First-principles data

PBEsol gives an isolated sheet of Hf3VS8 a DOS within ~0.2 eV of EF of 0.339 states/eV per atom, a DOS spin polarization near EF of 97.08 % and a maximum spin magnetic moment on a single atom of 0.984 μB.
r2SCAN+rVV10 predicts that Al2GaBAs4 (No. 111) (+2.4% (001) biaxial strain) has an orientationally averaged effective hole mass (harmonic average) of 0.181 m_0.
PBE+D3(BJ) gives Li2GeTeO6 (No. 146) (+2% (0001) biaxial strain) a CBM effective mass of 0.55 m_0.
PET-OMat-S (machine-learned potential) gives Ca2AsVO6 (I4/m) an average volume per atom of 11.2 Å³ per atom.
PBE predicts that Mg2ZnO3 (No. 71) has a formation energy per atom of -2.22 eV per atom.
optB88-vdW gives lithium metal (No. 225) a compression modulus of 14 GPa. Experiment gives Li (Im-3m) a bulk modulus of 11.6 GPa (isothermal).
LDA predicts that Pb2HfSnO6 (No. 123) (remark: doubtful: it includes the strain energy of another functional's geometry) has a formation energy per atom of -2.22 eV per atom.
PBE predicts that IrAl5Cu (No. 187) (+1.5% (0001) biaxial strain) has a theoretical band-gap energy of 0.00 eV.
PBE predicts that ordered In0.5Ga0.5As0.5Sb0.5 (No. 156) has a DOS within ~0.2 eV of EF of 0.119 states/eV per atom.
r2SCAN gives V3SiO8 (No. 23) a net magnetic moment μ of 0.25 Bohr magnetons per atom.
PBEsol gives SbIn3O6 (No. 146) an average volume per atom of 13.3 Å³ per atom.
PBE predicts that NiRhCo2 (No. 156) has a DOS within ~0.2 eV of EF of 1.108 states/eV per atom, a Fermi-surface average of vF of 2.876 10⁵ m/s, a DOS spin polarization near EF of -34.98 % and a maximum spin magnetic moment on a single atom of 1.753 μB.